DFT results

crystal, symmetry, system, method, remark, result
NaCl-type magnesium selenide, -, +1.2% uniaxial strain along [001], LDA, without LO-TO splitting, highest optical phonon frequency at Γ 202 cm⁻¹
B₂AsSb, R3m, on the lattice of B2PSb, r²SCAN, -, calculated band gap 0.69 eV
La2CoGe, R3m, -, BEEF-vdW, -, ΔE_f -0.42 eV per atom
Cu₂ZnPbSe₄, I4̄2m, -, r2SCAN+rVV10, doubtful: it includes the strain energy of another functional's geometry, ΔE_f -0.39 eV per atom
PdIn2, I4/mcm, -, HSE, -, lowest optical-branch frequency at the BZ center (negative for an imaginary mode) 77.59 cm⁻¹
Mg₂Zn₃Se₅, R3m, -, MACE-MPA-0 (machine-learned potential), -, volume 25.1 A^3/atom
SrPb₂O₂I₂, C2/m, "+3% biaxial strain in the (001) plane, other dimensions held", DD-r2SCANH+SOC, -, calculated band gap 3.88 eV
Cd₄SeTe₃, P4/mmm, -, r²SCAN, -, volume 26.9 A^3/atom